crystal  space group  case  theory  remark  result
4H-SiC  P63mc  S_{C}–As_{Si} center, 4H polytype, charge +1, on the Si site with 4 C at 1.89 to 1.90 Å and the C site with 4 Si at 1.88 to 1.90 Å, atom: C with 3 Si at 1.86 to 1.92 Å and 1 As at 1.92 Å, 1.9 Å from the defect  r2SCAN ΔSCF  such values missed their lab check  core-level C 1s binding-energy shift (relative to the same site in the perfect crystal) 0.60 eV; core-level C 1s binding-energy shift (relative to the mean over C's sites in the perfect crystal) 0.63 eV; initial-state part of the C 1s shift (relative to the same site in the perfect crystal) 0.87 eV; final-state (screening) part of the C 1s shift (relative to the same site in the perfect crystal) -0.27 eV
hydroxylated α-cristobalite SiO2(101) (single silanols, 4.9 OH/nm²)  -  C atom (in C8H21HfN2; bonded to 2 H, N and C; C-N 1.45 Å, C-C 1.53 Å) of the adsorbed product of the step O-Hf(NEt2)3* → O-HfH(NEt2)2* + EtN=CHMe (earlier: Hf(NEt2)4 binds at O-H and loses NEt2 as HNEt2), coverage 0.61 per nm²  r2SCAN ΔSCF on r2SCAN+rVV10 geometries  not checked against measurements; the product may have lower forms  core-level C 1s binding-energy shift (relative to C bonded to 2 H, N and C in gaseous Hf(NEt2)4, a mean over 8 such atoms) 0.54 eV; initial-state part of the C 1s shift (relative to C bonded to 2 H, N and C in gaseous Hf(NEt2)4, a mean over 8 such atoms) 0.93 eV; final-state (screening) part of the C 1s shift (relative to C bonded to 2 H, N and C in gaseous Hf(NEt2)4, a mean over 8 such atoms) -0.39 eV
clean m-HfO2(-111)  -  C atom (in C5H7O2; bonded to 3 H and C; one of 2 alike) of reacted acetylacetone (enol) (split into C5H7O2 (on Hf) and H (on O)), coverage 0.76 per nm²  PBEsol ΔSCF on r2SCAN+rVV10 geometries  not checked against measurements; other products may be lower  core-level C 1s binding-energy shift (relative to C bonded to 3 H and C in gaseous Hacac, a mean over 2 such atoms) -0.82 eV
pristine Cu(111)  -  C atom (bonded to N and 3 C; one of 2 alike) of intact adsorbed W(NtBu)2(NMe2)2, coverage 0.67 per nm²  r2SCAN ΔSCF on r2SCAN+rVV10 geometries  not checked against measurements  core-level C 1s binding-energy shift (relative to C bonded to N and 3 C in gaseous W(NtBu)2(NMe2)2, after adding the adsorbate-free surface's work function) 0.11 eV; initial-state part of the C 1s shift (relative to C bonded to N and 3 C in gaseous W(NtBu)2(NMe2)2, after adding the adsorbate-free surface's work function) 1.68 eV; final-state (screening) part of the C 1s shift (relative to C bonded to N and 3 C in gaseous W(NtBu)2(NMe2)2, after adding the adsorbate-free surface's work function) -1.57 eV
pristine Ru(0001)  -  C atom (bonded to H and 2 C, and to Ru of the surface; one of 5 alike) of intact adsorbed benzaldehyde, coverage 0.99 per nm²  PBEsol ΔSCF on r2SCAN+rVV10 geometries  not checked against measurements  core-level C 1s binding-energy shift (relative to C bonded to H and 2 C in gaseous benzaldehyde, a mean over 5 such atoms, after adding the adsorbate-free surface's work function) -1.24 eV
hydroxylated m-ZrO2(001) at a bridging OH coverage of 7.5 nm⁻²  -  C atom (in C6H16HfN2; bonded to 3 H and N; one of 2 alike) of the adsorbed product of the step O-H* + O-Hf(NEtMe)3* → (O)2Hf(NEtMe)2* + HNEtMe (earlier: Hf(NEtMe)4 binds at O-H and loses NEtMe as HNEtMe), coverage 0.93 per nm²  r2SCAN ΔSCF on r2SCAN+rVV10 geometries  not checked against measurements; the product may have lower forms  core-level C 1s binding-energy shift (relative to C bonded to 3 H and N in gaseous Hf(NEtMe)4, a mean over 4 such atoms) -0.10 eV; initial-state part of the C 1s shift (relative to C bonded to 3 H and N in gaseous Hf(NEtMe)4, a mean over 4 such atoms) 0.65 eV; final-state (screening) part of the C 1s shift (relative to C bonded to 3 H and N in gaseous Hf(NEtMe)4, a mean over 4 such atoms) -0.75 eV
β-Si3N4 (0001) surface without adsorbates  -  C atom (bonded to H and 2 C, and to N of the surface) of intact adsorbed Ru(EtCp)2, coverage 0.67 per nm²  HSE06 ΔSCF on r2SCAN+rVV10 geometries  not checked against measurements; the surface is metastable, as it has a lower form; partly dissociated, with a bond stretched by over 18%  core-level C 1s binding-energy shift (relative to C bonded to H, 2 C and Ru in gaseous Ru(EtCp)2, 1.43, 1.43 and 2.18 Å from its heavy neighbours) 1.39 eV
sapphire (Al2O3)  -  Ge_{Al}–C_{Al} center, charge 0, atom: C with 3 O at 1.50 to 1.51 Å and 1 Al at 2.10 Å, part of the defect  HSE06 ΔSCF on r2SCAN geometries  such values missed their lab check  core-level C 1s binding-energy shift (relative to C on Al's site at charge +1) -4.59 eV
pristine Mo(110)  -  C atom (bonded to 3 H and C, and to Mo of the surface) of intact adsorbed Ta(NtBu)(NEt2)3, coverage 0.65 per nm²  PBEsol ΔSCF on r2SCAN+rVV10 geometries  not checked against measurements  core-level C 1s binding-energy shift (relative to C bonded to 3 H and C in gaseous Ta(NtBu)(NEt2)3, a mean over 6 such atoms, after adding the adsorbate-free surface's work function) -0.75 eV
4H-SiC(11-20) with an overlayer of SiO2  -  C atom (bonded to 4 Si at 1.85 to 1.94 Å; 3.1 Å from the defect's centre; 3.8 Å into the 4H-SiC from the interface) at a C vacancy (charge +2; 6.9 Å into the 4H-SiC from the interface) in a stack  r2SCAN ΔSCF on HSE06 geometries  atoms' shifts narrowly missed their lab check; one small model of the interface  core-level C 1s binding-energy shift (relative to the mean line inside the 4H-SiC without the defect) 1.01 eV